1. LaTaO4 (space group P2/c): r2SCAN, quasi-harmonic to first order thermal expansion coefficient along the c axis at 300 K calculated with r2SCAN 5.6 ×10⁻⁶ K⁻¹ [experimental value: LaTaO4 (layered perovskite): linear thermal expansion coefficient 5.33 10⁻⁶/K (dilatometry)]
2. LaNbO4 (space group P21/c): r2SCAN, quasi-harmonic to first order thermal expansion coefficient along the c axis at 300 K calculated with r2SCAN 5.0 ×10⁻⁶ K⁻¹ [experimental value: LaNbO4 (C2/c): linear thermal expansion coefficient 14 10⁻⁶/K (298 to 777 K)]